Calculated properties

A Ga atom (bonded to 4 O at 1.80 to 1.94 Å) in amorphous InGaZnO4 (cooled at 270 K/ps) (defect-free, quenched sample 3) was studied in HSE06 on r2SCAN geometries (remark: such values missed their lab check; a learned potential made the glass), where its C_Q(⁷¹Ga) equals 21.6 MHz. the gas-phase dissociative ionization e⁻ + GaHMe → GaH + CH3⁺ + 2 e⁻ was studied in B2GP-PLYP-D3(BJ)//ωB97X-D3(BJ) (remark: not checked against measurements), where its reaction threshold energy from thermochemistry at 0 K equals 11.23 eV. A surface O atom (bonded to 2 Ga, and to Hf of the adsorbate; 1.7 Å below the adsorbate-free surface's top heavy atom) beside the adsorbed product of the step O-H* + Hf(NMe2)4 → O-Hf(NMe2)3* + HNMe2 on hydroxylated β-Ga2O3(010), with 5.8 terminal OH and 5.8 bridging OH per nm² (coverage 0.73 per nm²) was studied in r2SCAN ΔSCF on r2SCAN+rVV10 geometries (remark: its lab check passed, but had no case like this; the product may have lower forms), where its O 1s XPS binding energy referred to the vacuum level of the surface before adsorption and calibrated to a single measured peak equals 535.09 eV, its ΔEB(O 1s) relative to the substrate line equals -0.65 eV, its O 1s initial-state shift vs. the substrate line equals -0.55 eV and its O 1s core-level shift from the substrate line (final-state part only) equals -0.10 eV. zirconium disilicide(1 3 0) surface (Cmcm, No. 63) (outer planes as cut: Si/Zr/Si/Si at depths of 0.0/0.2/0.3/1.2 Å, axes: 3.7 × 14.8 × 3.7 Å) was studied in optB88-vdW//rev-vdW-DF2 (remark: not checked against measurements), where its work function φ equals 4.42 eV. As measured, ZrSi2 (Cmcm) has a work function of 3.9 eV.